Calculated properties

When the Si–Ga complex (SiAl–GaAl) in theta-Al2O3 [C2/m] (charge 0, spin 1/2, on the Al site with 4 O at a mean 1.77 Å and the Al site with 4 O at a mean 1.77 Å, about C1 symmetry, nucleus: O with 1 Si at 1.68 Å and 2 Al at 1.90 to 1.95 Å, 1.68 Å from the atom with the most spin) is calculated with r2SCAN on HSE06 geometries (remark: this charge is never the stable one; in a test radical the isotropic part was over 25% off the all-electron value), the a_iso(¹⁷O) is -90.8 MHz and the axial component of the ¹⁷O hyperfine tensor, (A∥ − A_iso)/2 is -7.16 MHz.